Computed values

O-precovered Mo(110) (10.7 O per nm²) with adsorbed MoCl$_{5}$, 1.12 nm² cell
functional: r2SCAN+rVV10//rev-vdW-DF2
remark: the same calculation in rev-vdW-DF2 missed its lab check on clean surfaces; the layer rearranges into a higher form than its reference, and a lower one may exist; it may split as it lands; the layer has a lower arrangement that the search missed
adsorption energy (negative if bound): -3.18 eV

SiCl2I2 adsorbed on Ni/Si-terminated NiSi(111)
functional: rev-vdW-DF2
remark: this method missed its lab check
adsorption energy (negative if bound): -0.68 eV
formation energy (against HCl(g), SiH4(g), HI(g) and H2(g)): -3.54 eV

N$_{2}$O adsorbed on Si(100)-(2×1) with one OH and one H per dimer, all OH on the same side of the row, coverage 0.85 per nm², intact
functional: r2SCAN+rVV10
remark: not checked against measurements; at best metastable, as a reacted form is lower in r2SCAN+rVV10
adsorption energy (negative if bound): -0.27 eV

TiCp2Cl2 adsorbed on α-cristobalite SiO2(101) with 4.9 single silanols per nm², coverage 0.61 per nm², intact
functional: RPBE-D3//r2SCAN+rVV10
remark: the same calculation in r2SCAN+rVV10 missed its lab check
adsorption energy (negative if bound): -0.80 eV

GaCl$_{3}$ on amorphous InGaZnO$_{4}$ with 6.9 OH/nm², coverage 0.86 per nm², intact
functional: RPBE-D3//r2SCAN+rVV10
remark: not checked against measurements; one small patch, and a learned potential made the glass; counts from the monomer, though the vapour can be largely dimers; the surface is metastable, as it has a lower form; at best metastable, as a reacted form is lower in r2SCAN+rVV10
adsorption energy (negative if bound): -1.69 eV

Ti(OMe)4 adsorbed on Si0.5Ge0.5(100)-(2×1), with one H on each dimer atom, coverage 0.82 per nm², intact
functional: RPBE-D3//r2SCAN+rVV10
remark: not checked against measurements; one random arrangement of the alloy; counts from the monomer, though the vapour can be largely dimers
adsorption energy (negative if bound): -0.56 eV

GaEt3 adsorbed on Ir(111), with a quarter layer of O in fcc hollows (2×2), coverage 0.98 per nm², intact
functional: vdW-DF2
remark: not checked against measurements; at best metastable, as a reacted form is lower in r2SCAN+rVV10
adsorption energy (negative if bound): -1.11 eV

B$_{2}$H$_{6}$ adsorbed at the a-Al$_{2}$O$_{3}$ surface with an F density of 7.2 per nm², coverage 0.90 per nm², intact
functional: HSE06-D3//r2SCAN+rVV10
remark: not checked against measurements; one small patch, and a learned potential made the glass; the surface is metastable, as it has a lower form
adsorption energy (negative if bound): -0.58 eV